PBE gives the (100) surface of Y2Si3N4O3 [P-421m] (7.6 Å film) an ionization potential (IP) of 4.4 eV.

PBE+D3(BJ) predicts that a (0001)-oriented surface of rhombohedral In₂O₃ (7.3 Å slab) has an ionization potential (IP) of 6.7 eV. Experiment gives In2O3 (Ia-3) an ionisation energy of 8.15 eV.

PBE+D3(BJ) predicts that a (110)-oriented surface of Li₃As [No. 225] (6.5 Å slab) has an ionization potential (IP) of 4.2 eV.

PBE gives a sheet of CdI2-type SnSe₂ (3 layers thick) an ionization potential (IP) of 5.7 eV.

revPBE predicts that a (112̄0)-oriented surface of Ag₂ClBr [No. 166] (8.1 Å slab) has an ionization potential (IP) of 5.7 eV.

r2SCAN+rVV10 gives a sheet of ZrSn₂Se₆ [No. 12] (2 layers thick) an ionization potential (IP) of 6.2 eV.

r2SCAN+D3(BJ) gives a sheet of Sb₂S₃ [No. 62] (layer count 1) an ionization potential (IP) of 5.5 eV.

HSE06 predicts that a (112̄0)-oriented surface of Na₃ClI₂ [No. 164] (6.6 Å slab) has an ionization potential (IP) of 6.3 eV.